| formula | space group | system | functional | remark | result |
|---|---|---|---|---|---|
| amorphous SiO2 with 4.1 OH/nm² | - | reaction O-H* + Ta(NMe2)5 → O-Ta(NMe2)4* + HNMe2 (Ta(NMe2)5 = pentakis(dimethylamido)tantalum) at a full inhibitor layer of (dimethylamino)trimethylsilane (bound by SiMe3(NMe2) + H* → SiC3H9* + C2H7N; 2.8 per nm²), at a gas pressure of 10 Pa, in a 1.45 nm² simulation cell | transition-state theory on HSE06-D3(BJ)//r2SCAN+rVV10 | not checked against measurements; a higher saddle may lie on the way; one patch of a glass that a learned potential made; the slab has a lower form; with estimated vibrations | base-10 logarithm of the per-site net rate in s⁻¹ at 150 °C, assuming no competing reactions -37.3; base-10 logarithm of the per-site net rate in s⁻¹ at 250 °C, assuming no competing reactions -31.0; base-10 logarithm of the per-site net rate in s⁻¹ at 350 °C, assuming no competing reactions -26.7 |
| the gas-phase dissociative ionization e⁻ + RhCp(PF3) → RhCp + PF3⁺ + 2 e⁻ | - | - | ωB97M-V//ωB97X-D3(BJ) | not checked against measurements; a ground state's spin is unsure | E_th (thermochemical, 0 K) 13.15 eV |
| free-standing brookite TiO2 nanosheet with (210) faces and 6 cation layers | - | 9.2 x 5.4 x 5.1 Å reference cell for hkl, uncovered surfaces | r2SCAN+rVV10 | the same calculation in HSE06 missed its lab check; the k-mesh can miss a band edge | IE from the bulk valence band edge (two-face mean) 7.53 eV |
| cubic RuAl | Pm-3m, no. 221 | N interstitial (N_i) | PBEsol | not checked against measurements | relative formation energy of N (most stable site = 0) under extreme Ru-rich conditions, at which a native defect forms at no energy cost 0.00 eV; relative formation energy of N (most stable site = 0) under extreme Al-rich conditions, at which a native defect forms at no energy cost 0.00 eV; formation energy relative to the most stable N site, at the midpoint of the chemical potential range 0.00 eV |
| TaCr2 | P63/mmc | r2SCAN structure | r2SCAN+SOC + Boltzmann transport with a constant relaxation time | the same calculation in r2SCAN missed its lab check on Hall coefficients for a constant mean free path; the mean Hall coefficient's sign depends on the scattering that is assumed | ordinary R_H (B ∥ a, B → 0, 295 K) 0.211 ×10⁻¹⁰ m³/C; low-field ordinary Hall coeff. (295 K, B ∥ c, n-type negative) 5.10 ×10⁻¹⁰ m³/C; low-field ordinary Hall constant at 295 K, averaged over field directions (positive if hole-like) 1.84 ×10⁻¹⁰ m³/C |
| an O vacancy holding one H in amorphous In-Ga-Zn oxide (In:Ga:Zn = 3:1:1) | - | mean over 5 sites with 2 In + 2 Zn around the site, Fermi level at the conduction band minimum, against ½O2 and ½H2 | HSE06 | a learned potential made the glass; not checked against measurements | formation energy in charge state +1 2.55 eV |
| reaction TaH2(Cp)* → TaH2* + (Cp)* on Si-terminated TaSi2(10-12) | - | - | harmonic transition-state theory on RPBE//rev-vdW-DF2 | the surface itself rearranges; the path may rise further; the barrier may be far too high, as the path may not begin at the reactant's lowest pose; only an estimate, as no saddle converged | lg(k_fwd/s⁻¹) at 200 °C -14.0; lg(k_fwd/s⁻¹) at 300 °C -9.1; lg(k_fwd/s⁻¹) at 400 °C -5.7; log10(k_rev/s⁻¹) at 300 °C, per site at unit coverages 8.6 |
| HF on the bare surface of amorphous InGaZnO4 | - | coverage 0.86 per nm², reacted: split into F (on In and Zn) and H (on O), 1 F-H bond opened | r2SCAN+rVV10 | not checked against measurements; one small patch, and a learned potential made the glass; other products may be lower | reactive adsorption energy from the gas (negative if exothermic) -1.96 eV |
| dissociation of Si(CH3)2(OC(CH3)(CHC(CH3)(O)))* into Si(CH3)(OC(CH3)(CHC(CH3)(O)))* and CH3* on Ru(0001) | - | - | RPBE//rev-vdW-DF2 | - | activation barrier relative to the adsorbed reactant 0.28 eV |
| clean Si(001)-(2×1) surface, ε_xx = ε_yy = +1.5% | - | reaction BH3(g) → BH2* + H* (dissociative adsorption) at the two atoms of one dimer (bare Si and bare Si), 2.44 nm² surface cell | HSE06-D3(BJ)//r2SCAN+rVV10 | not checked against measurements | adsorption energy before reaction, E(adsorbed) − E(separated) -2.18 eV; reaction energy from separated reactants to product -2.11 eV |
| V_O near the a-Al2O3/a-InGa3Zn2O8 interface | - | 0.7 Å into the amorphous Al2O3 from interface 1, total charge 0, reaction: the O vacancy + H2 → 2 H on its cations | r2SCAN + transition-state theory with a kT/h prefactor | one path at one site in one model; not checked against measurements | decadic logarithm of the ZPVE-corrected rate constant of the reverse reaction in s⁻¹ at 125 °C -13.3; decadic logarithm of the ZPVE-corrected rate constant of the reverse reaction in s⁻¹ at 400 °C -2.4 |
| amorphous indium-zinc oxide (1:3 In:Zn) | - | O atom (bonded to 1 In and 3 Zn; 3.22 Å from the defect) at an O vacancy (charge 0; the missing O was bonded to 3 In and 1 Zn; nearest metals In at 2.0 Å, In at 2.0 Å, In at 2.7 Å, Zn at 2.7 Å and Zn at 2.9 Å) | r²SCAN | not checked against measurements; a learned potential made the glass; it may ionize in a larger cell; with the core hole its sign may differ | initial-state O 1s core-level binding energy shift relative to the O average in the defect-free film 0.00 eV; O 1s binding energy shift without final-state effects, relative to the same atom in the absence of the defect 0.03 eV |